formula, space group, case, method, remark, result
tetragonal Cd₂SeO, "P4̄m2, #115", -, AK13, -, calculated Eg 0.77 eV
monoclinic SrH₂PbO₂Cl₂, "Cm, #8", -, PBEsol+D3(BJ), -, calculated Eg 3.43 eV
monoclinic SbGa₃Se₄Te₂, "Cm, #8", -, vdW-DF-C09, doubtful: it includes the strain energy of another functional's geometry, formation energy per atom -0.32 eV/atom
Ba3FeBi2O9, P-3m1, +4.5% shear strain between [11-20] and [1-100], PBEsol, -, density of electronic states g(E) within roughly 0.4 eV on either side of the Fermi level 0.185 states/eV per atom; near-EF spin polarization -36.68 %; maximum atom-resolved spin moment 2.613 μB; E_strained − E_unstrained 5.445 meV/atom; shear stress τ 2.595 GPa
Zr3CN2, P-62m, -, r2SCAN+D3(BJ)-ATM, -, average volume per atom 12.6 Å^3/atom
cubic Ga₂Sc₆N, "Fm3̄m, #225", -, PBEsol, -, average volume per atom 18.3 Å^3/atom
tetragonal AgRuO₄, "I4̄, #82", -, PBEsol+SOC, -, net magnetization 0.09 μB/atom
orthorhombic AlNiZr₂, "Pmm2, #25", -, PET-OMat-S (machine-learned potential), -, average volume per atom 18.1 Å^3/atom